We ran r2SCAN+rVV10 on the reaction O-H* + O-SiHMe(OEt)* → (O)2SiHMe* + EtOH (later ligand exchange; following O-H* + SiHMe(OEt)2 → O-SiHMe(OEt)* + EtOH; the grafted Si is bonded to one O of the surface) on amorphous SiO$_{2}$ with 4.1 × 10¹⁴ OH groups/cm² (1.45 nm² cell) (remark: this method missed its lab check on barriers; one patch of a glass that a learned potential made; the reference surface relaxed to a lower form) and found that its activation energy E$_{a}$ is 1.39 eV and its E$_{a}$,rev (from adsorbed products) is 0.96 eV. When 7.6×10²⁰ cm⁻³ Pb-doped SiC (polytype 3C, F-43m, C-site dopant fraction 1.56%) (periodic array of neutral dopants, at the undoped r2SCAN lattice, no spin-orbit coupling) is calculated with LAK on r2SCAN geometries (remark: not checked against measurements), the computed mean energy of the lowest dopant-induced gap band relative to the valence-band maximum is 0.94 eV, the computed E$_{min}$(IB) − E$_{VBM}$ for the lowest in-gap impurity band is 0.77 eV, the computed upper band edge of the lowest dopant band within the bandgap, referenced to the VBM is 1.43 eV, the occupancy of the lowest in-gap impurity band is 100 %, the Pb weight of the lowest impurity band in the band gap is 33 % and the Pb-neighbor share of the lowest in-gap impurity band is 23 %. We ran PBEsol on r2SCAN geometries on vacancy-mediated migration of Au in hafnium carbide (HfC) (Fm$\bar{3}$m) (on C's site, paired with a vacancy of C) (remark: the same calculation in r2SCAN missed its lab check) and found that its E$_{a}$ for diffusion at constant c$_{v}$ is 3.62 eV. We ran PBEsol ΔSCF on r2SCAN+rVV10 geometries on a C atom (bonded to 3 H and Al) of intact adsorbed AlMe2(OiPr) on bare monoclinic HfO2(-111) (coverage 0.76 per nm²) (remark: not checked against measurements) and found that its core-level C 1s binding-energy shift (relative to C bonded to 3 H and Al in gaseous AlMe2(OiPr), 1.95 Å from its heavy neighbour) is -1.12 eV. We ran PBEsol on HSE06 geometries on F on O's site next to interstitial H in α-quartz GeO2 (P3121) (charge +1, spin 1/2, about C1 symmetry, nucleus: F with 1 Ge at 1.72 Å, part of the defect, 3.08 Å from the atom with the most spin) (remark: this charge is never the stable one) and found that its spin density integrated over the atom's Voronoi cell is 0.001 electrons. We ran harmonic transition-state theory on rev-vdW-DF2 on the reaction Al(C2H5)2(Cp)* → Al(C2H5)2* + (Cp)* on Al-terminated RuAl(100) (remark: this method missed its lab check on barriers; an adsorbate's ring lies on the surface, and has nearly left its metal) and found that its log10 of the rate constant of the forward reaction in s⁻¹ at 200 °C is 8.5, its log10 of the rate constant of the forward reaction in s⁻¹ at 300 °C is 9.4 and its log10 of the rate constant of the forward reaction in s⁻¹ at 400 °C is 10.0. We ran r2SCAN-D4/SMD//B3LYP-D4 with no outer waters on the solution-phase equilibrium C$_{2}$O$_{4}$²⁻ + [Ge(H$_{2}$O)$_{4}$]²⁺ ⇌ [Ge(C$_{2}$O$_{4}$)(H$_{2}$O)]⁰ + 3 H$_{2}$O (solvent: water) (ligand, in any protonation state: oxalate) (remark: the same calculation in ωB97M-V/SMD missed its lab check; the method's mean absolute error on like measurements is 10.1 log units) and found that its log₁₀ K$_{bind}$ (25 °C) is 27.8. When a Ge vacancy near the interface of Al2O3 on Ge(001) (3.3 Å into the Ge from interface 1, the upper (001) face of Ge against Al2O3, at a site bonded to 4 Ge) is calculated with HISS (remark: one site in one model; one charge is only metastable; includes a wider rearrangement of the stack; its rebonding leaves an atom further out short of a bond; not converged with the cell's size; the same calculation in HSE06 missed its lab check), the thermodynamic charge-state transition energy (+1/0) from the top of the germanium valence band is -0.11 eV.